DFT results

We ran DFT (r2SCAN) on PrRh2H7 in Cmmm and found that its ρ is 6.84 g/cc, its decomposition energy (negative if stable) is 43 meV per atom and its density of states at the Fermi energy is 0.21 per eV per atom.
We ran DFT (r2SCAN) on a (101)-oriented surface of Mn2ScO6 in P4_2/mnm and found that its WF is 7.1 eV.
We ran r²SCAN+rVV10, with independent particles on Li5Sn2 in R-3m and found that its k (film, λ = 248 nm) is 2.58 and its Re(ñ) of the film at 248 nm is 1.00.
We ran DFT (r2SCAN) on a (10-11)-oriented surface of HfTaAlC in P6_3mc and found that its surface formation energy is 2.3 J m-2.
We ran Boltzmann equation in the hybrid HSE06 on zinc-blende BeSe in F-43m (temperature: 300) and found that its average lattice thermal conductivity at 300 K from the Boltzmann transport equation (HSE06) is 109.45 W/mK, its phonon thermal conductivity κ_ph in the direction where it is lowest, from the Boltzmann equation with HSE06 at 300 K is 109.45 W/mK, its lattice thermal conductivity anisotropy ratio κ_max/κ_min at 300 K (BTE, HSE06) is 1.00, its phonon ⟨Γ/ω⟩ at 300 K (HSE06, BTE) is 0.20 % and its κ_C/(κ_P + κ_C) at 300 K (phonon BTE, HSE06) is 0.00 %.
We ran HSE06 with independent particles on KCuO in I4/mmm and found that its HSE06 Abbe number is 11.7, its HSE06 high-frequency dielectric constant in the independent-particle approximation is 3.32 and its optical absorption coefficient at 193 nm (HSE06 bands) is 39.39 per μm.
We ran DFT (r2SCAN) on La3MgN in Pm-3m and found that its modulus of rigidity is 36 GPa and its modulus of elasticity is 89 GPa.
We ran DFT (PBEsol) on a (10-10)-oriented surface of TiCrC2 in P6_3/mmc (spin-restricted) and found that its surface formation energy is 2.8 J m-2.
When Pd5CdP in P4/mmm is calculated with DFT (r2SCAN), the ρ is 10.34 g/cc, the decomposition energy (negative if stable) is -32 meV per atom, the atomization energy per atom is 4.05 eV atom⁻¹ and the density of states at the Fermi energy is 0.30 per eV per atom.
We ran r²SCAN+rVV10 on Sc5Si2Sb2 in Cmce and found that its ΔE_f is -1.0 eV atom⁻¹.
We ran r²SCAN+rVV10 on PbBi2Nb2O9 in I4/mmm and found that its ρ is 8.49 g/cc, its decomposition energy (negative if stable) is 23 meV per atom and its atomization energy per atom is 5.58 eV atom⁻¹.
We ran DFT (r2SCAN) on a (001)-oriented surface of Ti4MoN4 in I4/m and found that its surface formation energy is 1.8 J m-2.
We ran DFT (r2SCAN) on MnCoAl5 in P4/mmm and found that its K_0 is 109 GPa.
We ran BSE on r²SCAN on orthorhombic La2TiO5 and found that its O K-edge linear dichroism is 3.03 Mb and its Bethe-Salpeter exciton binding energy E_b of the first O 1s absorption peak is 1.8 eV.
When In4GeSb2Te in I-42m is calculated with r²SCAN+rVV10, harmonic, the r2SCAN minimum phonon frequency ω_min over cell-doubling modes (< 0 if imaginary) is 29 cm⁻¹, the r2SCAN wavenumber of the highest optical mode at Γ excluding the non-analytical term is 232 cm⁻¹, the minimum optical phonon frequency at q = 0 (r2SCAN, imaginary given as negative) is 38 cm⁻¹, the avg. phonon freq. (DFT, r2SCAN) is 120 cm⁻¹, the r2SCAN ZPE is 22.3 meV per atom and the ratio of upper to lower edge energy of the lowest-energy phonon gap with the r2SCAN meta-GGA (taken as 1 if gapless) is 1.16.
We ran HSEsol on chalcopyrite ZnSiAs2 in I-42d and found that its magnetic moment is 0.0 μB per atom.
When a (001)-oriented surface of BaAg2F4 in Pnma is calculated with DFT (r2SCAN), the surface formation energy is 0.4 J m-2.
We ran r²SCAN+rVV10 on a (201)-oriented surface of SnH6S2Cl6 in P2_13 (remark: perhaps lowered by a distortion) and found that its surface formation energy is 0.2 J m-2.
When ZnAl8 in I4/mmm is calculated with DFT (r2SCAN), the ΔE_f is 0.0 eV atom⁻¹.
We ran r²SCAN+rVV10 on a (301)-oriented surface of Cu8Si in I4/mmm and found that its surface formation energy is 1.7 J m-2.
When SrSCl in C2/m is calculated with r²SCAN+U, the calculated E_gap is 2.8 eV.
We ran DFT (r2SCAN) on TiVGaC in P-3m1 and found that its ρ_ph(300 K) along the best-conducting direction (r2SCAN, SOC-corrected where applicable) is 30.28 μΩ-cm.
When KCuScTe3 in Cmcm is calculated with DFT (r2SCAN), the ρ is 4.90 g/cc, the decomposition energy (negative if stable) is 22 meV per atom, the atomization energy per atom is 3.60 eV atom⁻¹ and the density of states at the Fermi energy is 0.45 per eV per atom.
We ran r²SCAN+rVV10 on a (101)-oriented surface of Cu2SnTe3 in Imm2 and found that its surface formation energy is 0.4 J m-2.